Calculated properties

## hexagonal lead telluride (#194), temperature: 600, bands: hse06, doping: 20
Boltzmann transport at a constant relaxation time (r2SCAN's bands fitted to HSE06's, with spin-orbit coupling) results
thermopower at 600 K for hole doping of 10²⁰ cm⁻³ within the constant scattering time approximation: 107 μV/K
hole m*_cond at p = 10²⁰ cm⁻³ and 600 K: 0.25 mₑ
Fermi surface complexity factor at 600 K for a hole concentration of 10²⁰ cm⁻³: 2.7
maximum p-type power factor at 600 K (τ = 10 fs): 14.6 μW/(cm K²)
best-axis power factor S²σ at optimal hole doping at 600 K for a relaxation time of 10 fs: 23.7 μW/(cm K²)
peak σS² along the most favourable axis relative to σS² along the least favourable axis at equal p-type doping (600 K): 2.5